{"formula": "MoRu3", "sg": "Pmm2", "xc": "r2SCAN meta-GGA", "abs. cross section per particle volume (small sphere in water, 400–700 nm) [μm²/μm³]": 6.5, "abs. cross section per particle volume (small sphere in water, 700–1350 nm) [μm²/μm³]": 2.8}